With VASP (PBEsol, Makov-Payne), we obtain for O-doped AlGaN (75% Al, [O] = 10^19 cm⁻³) grown at 750 °C with Δμ(N) = −1 eV a log₁₀(n/cm⁻³) of 17.11, a log10 fixed negative charge concentration (cm⁻³) of 16.84 and a donor supersaturation of 0.333 eV.
Calculations on the Ac1 B2 Ir3 (10-1) surface (space group C2/m) with r²SCAN yield a surface energy of 1.3 J/m².
Calculations on the N2 Sb1 Th2 (103) surface (space group I4/mmm) with r²SCAN (remark: perhaps lowered by a distortion) yield a surface energy of 0.8 J/m².
With our DFT code (PBEsol), we obtain for Si: the Si(001) surface with 1 F added and 3 Si removed, structure c3ea34 a relative energy (starting structure = 0) of -1.15 eV.